Calculated properties

Crystal  Space group  System  Method  Remark  Electron effective mass m* [m_e]  experiment
GaAl3B2As4P2  No. 8  -  DFT-PBE  -  0.28  -
SnGeS2Se2  No. 6  -  r²SCAN+D3(BJ)  -  0.46  -
HfSSe  No. 11  sheet, 2-layer-thick film  r²SCAN+D3(BJ)  doubtful  0.42  -
Na2BiNbO6  No. 225  -  PW91  -  0.26  -
Li2CdSnS4  Pmn21  -  DFT-PBEsol  -  0.26  -
BaPbCaWO6  No. 82  -  DFT-PBE  -  0.89  -
MnBi2Te4  R-3m  -  DFT (LDA)  doubtful: the gap is so narrow that the bands may be inverted  0.82  -
Mg4Zn2CdO7  No. 12  -  DFT-PBE  -  0.25  -
Pb3Bi2Sb4Te12  -  sheet  DFT-PBE  -  0.10  -
As2Se3  No. 12  -  PBE+D3(BJ)  -  0.21  As2Se3 (phase not stated): electron mass 0.36 m_e
HfZrTiGeO8  No. 47  -  WC  -  0.39  -
Sn3GeI8  No. 166  -  GLLB-SC  -  0.38  -